{"compound": "transformation of CH₃C(O)OOH plus Si(OH)₃(SiH₂CH₃) into CH₃COOH plus Si(OH)₃(OSiH₂CH₃) under aqueous conditions", "system": "undissociated molecules at 1 mol/L in pure water, no explicit solvent", "method": "ωB97M-V/SMD//B3LYP-D4", "remark": "checked against only a few measurements", "Gibbs energy of reaction at 25 °C [kJ/mol]": -563.1, "electronic energy of reaction [kJ/mol]": -571.7}
{"compound": "W diffusion in fcc Rh (bulk)", "method": "DFT (PBEsol)", "remark": "the same calculation in r2SCAN missed its lab check", "activation energy including any defect formation [eV]": 4.44}
{"compound": "diamond-cubic Ge", "space_group": "Fd-3m", "system": "Al on Ge's site next to In on Ge's site, net spin 0 μB at charge 0 and 1 μB at charge -1", "method": "HISS", "remark": "the pair isn't bound at some charges; such values missed their lab check", "relaxation energy (charge 0, from the geometry of charge -1) [eV]": 0.15, "Huang Rhys factor (charge 0, from the geometry of charge -1)": 9.8, "effective phonon energy (charge 0, along the 0/-1 configuration coordinate) [meV]": 15, "relaxation energy (charge -1, from the geometry of charge 0) [eV]": 0.24, "Huang Rhys factor (charge -1, from the geometry of charge 0)": 11, "effective phonon energy (charge -1, along the 0/-1 configuration coordinate) [meV]": 21}
{"compound": "rhombohedral YOF", "space_group": "R-3m", "system": "interstitial Ni", "method": "DD-RSH-CAM", "remark": "a lower state may be missing; less sure for a partly filled d or f shell; a charge may not be stable; the host's gap may be too wide; this method missed its lab check", "transition level above valence band (-1/-2) [eV]": 8.24, "transition level below conduction band (-1/-2) [eV]": 0.29}
{"compound": "corundum (Al₂O₃)", "system": "Cl-Zr pair (Cl_O–Zr_Al), charge 0, spin 1, about C1 symmetry, nucleus: Al with 5 O at 1.77 to 2.04 Å and 1 Cl at 2.11 Å, 4.0 Å from the atom with the most spin", "method": "HSE06 hybrid DFT", "remark": "the ground state is unsure; the isotropic part lacks core polarization", "isotropic ²⁷Al hyperfine coupling a [MHz]": 34.6, "axial ²⁷Al hyperfine coupling b (A∥ = a + 2b) [MHz]": 1.69}
{"compound": "pristine W(110) slab", "system": "band of the skeletal bend at C bonded to Mo and O (mixed with the skeletal bend at Mo bonded to five C and four W; 4 modes per cell) at the reacting site after the step Mo(CO)6 → Mo(CO)5* + CO*, 1.1 nm² cell", "method": "r2SCAN+rVV10", "remark": "such values missed their lab check in r2SCAN+rVV10; the product may have lower forms", "harmonic wavenumber (intensity-weighted mean) [cm-1]": 517}
{"compound": "isolated slab with 6 metal-atom layers built from bulk P42/nmc ZrO₂ in the (101) orientation", "system": "indexed on a 3.6 × 3.6 × 5.2 Å cell, bare, doped with 2 Lu for Zr and 1 O vacancy per 45 Å² cell, dopants in the second cation layer", "method": "r2SCAN+rVV10", "remark": "this method missed its lab check; the doped film is only metastable with the dopants in the middle", "segregation energy from the film's middle (negative if favorable) [eV per Lu]": -0.450}
{"compound": "a-GaZnO (Ga:Zn = 2:1)", "system": "O atom (bonded to 1 Ga and 2 Zn; 3.27 Å from the defect) at interstitial H (charge -1; as H on metal; nearest metals Ga at 1.5 Å, Ga at 3.3 Å, Zn at 3.3 Å, Ga at 3.3 Å and Ga at 3.4 Å)", "method": "r2SCAN meta-GGA", "remark": "such values missed their lab check; a learned potential made the glass; usually not the lowest form at this charge; includes a lasting rearrangement of the glass", "quadrupole coupling C_Q of ¹⁷O [MHz]": 4.76, "field-gradient asymmetry η": 0.25}
{"compound": "Ru", "space_group": "Fm3̄m, no. 225", "system": "in compression along [100], other stresses relaxed", "method": "r2SCAN meta-GGA", "remark": "run without spin, though a magnetic state lies lower at the highest stress; past the first instability in r2SCAN", "true compressive stress (at 16% compressive strain) [GPa]": 46.1}
{"compound": "a Si vacancy near the interface of HfO2/SiO2 on Si(001)", "system": "3.0 Å into the Si from interface 1, the upper (001) face of Si against SiO2, at a site bonded to 4 Si", "method": "HSE06 hybrid DFT", "remark": "one site in one model; a nearby site is lower; a lower state of another sort isn't counted; not converged with the cell's size; this method missed its lab check", "transition level above valence band of Si (+1/0) [eV]": 0.10, "transition level below conduction band of Si (+1/0) [eV]": 1.02, "transition level above valence band of amorphous SiO2 (+1/0) [eV]": 4.07, "transition level below conduction band of amorphous SiO2 (+1/0) [eV]": 3.41, "transition level above valence band of amorphous HfO2 (+1/0) [eV]": 3.31, "transition level below conduction band of amorphous HfO2 (+1/0) [eV]": 2.25}
{"compound": "amorphous phase of In-Ga-Zn-O with 3:1:1 cation stoichiometry", "system": "H atom (neighbours Ga at 1.58 Å (which has 3 O), In at 2.23 Å (4 O); nearest O at 2.29 and 2.47 Å) at an O vacancy with one H 3.0 Å away (charge 0; as H on metal; the missing O was bonded to 2 In, 1 Ga and 1 Zn; the metals nearest to the vacant site are In at 2.0 Å, In at 2.1 Å, In at 2.5 Å, Zn at 2.6 Å and Ga at 3.2 Å)", "method": "LAK on r2SCAN geometries", "remark": "a learned potential made the glass; this form is never the stable one in HSE06", "net s spin on the atom (in its PAW sphere) [electrons]": 0.012}
{"compound": "N diffusion in fcc Cu (bulk)", "method": "RPBE", "remark": "the same calculation in r2SCAN missed its lab check", "migration barrier of the interstitial N [eV]": 0.86}